Simulation summary

compound	case	functional	net Bader charge on the Ca atom [e]	net Bader charge of all ligands [e]	outward atomic displacement of Ca [angstrom]	shortest surface bond of the Ca atom [angstrom]	no. of Ca-surface bonds left
bare (100) facet of CaO	top Ca atom (originally bonded to 5 O) carrying 1 acac (the surface has 1 H on its O atoms), simulation cell with a 1.37 nm² cross-section parallel to the surface	r²SCAN+rVV10	1.56	-0.91	0.11	2.32	5